Computed values

r2SCAN meta-GGA run on lithium gold phosphide (LiAuP₂) in Cc finished: m_e* (⊥ ab) = 0.28 mₑ, electron effective mass along the b axis = 0.43 mₑ, a-axis electron effective mass = 0.49 mₑ
r²SCAN+rVV10 run on LaYbSe3 in Cmcm finished: ε″ (interband, 3 eV) = 2.1, ε″ (interband, 5 eV) = 9.5
r2SCAN meta-GGA run on intermetallic Ti₅FeCo₄ in P4/mmm finished: ε″ (interband, 3 eV) = 27, ε″ (interband, 5 eV) = 9.6
r²SCAN+U run on MgCrSi₂O₆ in P2₁/c finished: ΔE to next VB (same spin) = 0.00 eV
r2SCAN meta-GGA run on MoRh6Pd in P4/mmm finished: minimum molybdenum–rhodium bond distance d_min = 2.67 angstrom, Rh–Rh nearest-neighbor distance = 2.67 angstrom, minimum rhodium–palladium bond distance d_min = 2.71 angstrom
r2SCAN meta-GGA run on intermetallic MgIrGa₄ in C2/m finished: zz component of the Mg electric-field-gradient tensor in its principal axis system = -0.57 ×10²¹ V/m², electric field gradient asymmetry η at the magnesium nucleus = 0.21, absolute value of the nuclear quadrupole coupling constant of magnesium = 2.73 MHz, highest nuclear quadrupole resonance frequency of magnesium = 0.813 MHz
r2SCAN meta-GGA run on intermetallic VPd₂Pt₉ in P4/mmm finished: Pt–Pt nearest-neighbor distance = 2.72 angstrom, minimum vanadium–platinum bond distance d_min = 2.72 angstrom, minimum palladium–platinum bond distance d_min = 2.76 angstrom
r2SCAN meta-GGA run on intermetallic Zr₄FeRh in P4/mcc finished: C11 = 155 GPa, C12 = 129 GPa, C13 = 76.0 GPa, C33 = 191 GPa, C44 = 24.7 GPa, C66 = 31.7 GPa
r²SCAN+rVV10 run on C16H14OS in Pc finished: C44 = 6.5 GPa, C55 = 4.8 GPa, C66 = 1.6 GPa, C15 = 2.6 GPa, C25 = -0.6 GPa, C35 = 1.0 GPa
r²SCAN+rVV10 run on C14H13NO2 in P-1 finished: bulk modulus divided by modulus of rigidity = 2.54, speed of longitudinal sound waves = 3.53 km s⁻¹, shear sound velocity = 1.79 km s⁻¹, v_m = 2.01 km s⁻¹, Θ_D = 285 K, κ_min = 0.90 W/m·K
r2SCAN meta-GGA run on Sm₄Ge₃S₁₂ in R3c finished: average atomic basin volume of samarium from Bader analysis = 17.9 Å³, average atomic basin volume of germanium from Bader analysis = 12.1 Å³, average atomic basin volume of sulfur from Bader analysis = 26.4 Å³
HSE06 hybrid DFT run on barium strontium chromium oxide (Ba₂SrCr₂O₆) in I4/mmm finished: largest magnitude of the magnetisation integrated over one Cr-centred atomic sphere = 2.35 Bohr magnetons